V_O complex with 2 N replacing 2 neighboring O, near the a-HfO₂/a-In₂O₃ interface, in the amorphous HfO₂, 1.0 Å away from interface 1 | TASK (remark: one site in one model; a metastable level in HSE06; the defect moves or rebonds away from this site; includes a wider rearrangement of the stack; the same calculation in HSE06 missed its lab check) | transition level above valence band of amorphous In2O3 (+1/0) 1.55 eV